Calculated properties

When a mercury dopant on an indium site (Hg_In) in orthorhombic Sc3InN4 [Cmmm] (1/4 substitution) is calculated with LDA, the lattice constant a is 6.296 Å, the lattice constant b is 9.001 Å, the lattice constant c is 3.183 Å, the mean distance from the doped site to its 6 nearest neighbours is 2.366 Å and the change in volume per atom is 0.670 %.
We ran PBE on trigonal LiAg2 [P-3m1] and found that its lattice constant a is 2.936 Å and its lattice constant c is 6.801 Å.